MgYCuP2 in P3m1, silver dopant on a magnesium site, 1 in 9
functional: PBEsol
remark: doubtful
substitution energy: 1.25 eV

Pt9CuSn2 in P4/mmm, zinc dopant on a platinum site (site 4 of 4), 1 in 18
functional: PBEsol
substitution energy: -0.87 eV

MgRh5Zn4 in P4/mmm, Ga substituting for Zn (site 2 of 2), 1 in 16
functional: PET-OMat-S (machine-learned potential)
substitution energy: -1.03 eV

SrPdP in P63/mmc, As substituting for P, 1 in 8
functional: r2SCAN
substitution energy: 0.12 eV

Sn3Ge5SeTe7 in P1, antimony dopant on a tellurium site (site 2 of 7), 1 in 14
functional: LDA
remark: doubtful
substitution energy: 0.44 eV

CuPN2 in I-42d, Al substituting for Cu, 1 in 8
functional: r2SCAN
remark: doubtful
substitution energy: 2.76 eV

SrAgZn2In in C2, Au substituting for Ag, 1 in 5
functional: PBEsol
substitution energy: -0.78 eV

Ac2NOCl in P3m1, bromine dopant on a chlorine site, 1 in 9
functional: r2SCAN+rVV10+SOC
remark: doubtful: it includes the strain energy of another functional's geometry
substitution energy: 0.43 eV

CdZn5S2Se4 in P3m1, chlorine dopant on a selenium site (site 1 of 4), 1 in 12
functional: SG4
substitution energy: 1.27 eV

Mg4Ta3MnN8 in R-3m, fluorine dopant on a nitrogen site (next to 3 Mg and 3 Ta), 1 in 16
functional: PBEsol
remark: doubtful: the cell isn't fully relaxed
substitution energy: 0.06 eV

LaPd2SbP in Cmme, Li substituting for Pd (5-fold site), 1 in 12
functional: HSE06
substitution energy: 0.87 eV

orthorhombic AgCNS in Pnnm, tellurium dopant on a silver site, 1 in 8
functional: r2SCAN
substitution energy: 1.55 eV

Nb3CN2 in P-6m2, phosphorus dopant on a nitrogen site (site 2 of 3), 1 in 16
functional: r2SCAN
substitution energy: 2.76 eV

AgInSn2 in P4/mmm, lead dopant on a silver site, 1 in 9
functional: AM05
remark: doubtful: it includes the strain energy of another functional's geometry
substitution energy: 0.42 eV

W3Al in Pm-3n, In substituting for Al, 1 in 8
functional: r2SCAN
substitution energy: 1.97 eV

Sn2WMo2S10 in P1, indium dopant on a tin site, 1 in 4
functional: rVV10
substitution energy: 0.23 eV

δ-Pd2Al3 in P-3m1, Co substituting for Pd, 1 in 18
functional: rVV10
remark: doubtful: it includes the strain energy of another functional's geometry
substitution energy: 0.58 eV

Pd12AgSn3 in P4/mmm, Cd substituting for Sn (site 1 of 2), 1 in 6
functional: PBEsol
substitution energy: 1.09 eV

Pd9Sn2Bi in P4/mmm, aluminum dopant on a tin site, 1 in 4
functional: AM05
remark: doubtful: it includes the strain energy of another functional's geometry
substitution energy: -0.46 eV

Zr5BN4 in I4/m, titanium dopant on a zirconium site (next to 1 B and 5 N), 1 in 15
functional: r2SCAN
substitution energy: 0.50 eV

Mn5Si3-type Nb5Si3, sodium dopant on a niobium site (8-fold site), 1 in 20
functional: PBEsol
substitution energy: 3.17 eV

InGa4P2Sb3 in Cm, silicon dopant on a gallium site (next to 1 P and 3 Sb), 1 in 12
functional: PBEsol
substitution energy: 1.10 eV

Cd8Se5Te3 in Pm, phosphorus dopant on a selenium site (site 1 of 5), 1 in 10
functional: N12
remark: doubtful: it includes the strain energy of another functional's geometry
substitution energy: 1.91 eV

HfVS4 in P-3m1, lutetium dopant on a hafnium site, 1 in 6
functional: rVV10
substitution energy: 0.57 eV